Simulation summary

Formula  Symmetry  Case  experiment  Theory  a [angstrom]  Cell parameter along the c axis [angstrom]  Density [g/cm³]  ⟨d$_{NN}$⟩ [angstrom]  Minimum distance from Ge to its nearest neighbors [angstrom]  Longest center-to-vertex distance in the Ge coordination polyhedron [angstrom]
GeBi2Te4  R3m  -1.5% biaxial strain in the (0001) plane  unstrained GeBi2Te4 (trigonal, R-3m): density = 7.512 g/cm³ (calculated from X-ray cell)  rVV10  4.357  43.02  7.052  3.061  2.886  2.886